Calculated properties

Crystal	Symmetry	Functional	Position of the reflectivity dip [nm]	Reflectance at the dip [%]
MgTaCo4	F-43m	DFT-r2SCAN	490	52
CaNi2AsP	I4mm	DFT-r2SCAN	610	43
orthorhombic ordered BaGe1.5Si0.5	Fmmm	DFT-r2SCAN	420	39
orthorhombic La3O2N	Fddd	DFT-r2SCAN	470	2
WRh5	Cmmm	DFT-r2SCAN	390	70
orthorhombic ordered Hf0.25Zr0.75	Imm2	DFT-r2SCAN	740	59
trigonal ZrTeSe	P3m1	r2SCAN+rVV10	450	22
rhombohedral Hf4InTe8	R-3m	r2SCAN+rVV10	420	26
rhombohedral NbZr3Te8	R-3m	r2SCAN+rVV10	520	25
tetragonal IrRu2Y3	P4/mmm	DFT-r2SCAN	410	36
Ba2Ga3Ge	Fmmm	DFT-r2SCAN	520	37
C15 Ir2Sr	-	DFT-r2SCAN	660	69
Ca2Au3InAl4	P-4m2	DFT-r2SCAN	400	47
tetragonal Al2GaTi	P4/mmm	DFT-r2SCAN	650	43
tetragonal AuRhNb2	P4/mmm	DFT-r2SCAN	460	51
tetragonal RhNiV2	I4/mmm	DFT-r2SCAN	470	61
tetragonal SnNi4Ca2As3	P-4m2	DFT-r2SCAN	460	29
Pd5Se8	F-43m	DFT-r2SCAN	520	48
C15 Mg2La	Fd-3m	DFT-r2SCAN	720	66
rhombohedral Al2ZnAg4La	R-3m	DFT-r2SCAN	420	50
Pd3ZnIn2	P4/mmm	DFT-r2SCAN	500	33
cubic ZnIrNiTa	F-43m	DFT-r2SCAN	510	45
monoclinic SnCoAs	P2_1/c	DFT-r2SCAN	510	52
ZrTi5	P-62m	DFT-r2SCAN	390	53
orthorhombic In4Rh2CaSr	Amm2	DFT-r2SCAN	420	44
monoclinic ScY2Ca3Te6	C2/m	r2SCAN+rVV10	650	11
jacutingaite (Pt2HgSe3)	-	DFT-r2SCAN	710	44
Sn4As2P	I-42m	r2SCAN+rVV10	550	45
orthorhombic Bi2RhCa	Cmcm	r2SCAN+rVV10	460	44
cubic RuMgNd4	F-43m	DFT-r2SCAN	620	56
cubic Ru2MnHf	Fm-3m	DFT-r2SCAN	480	49
tetragonal Ru2HfSc	P4/mmm	DFT-r2SCAN	440	43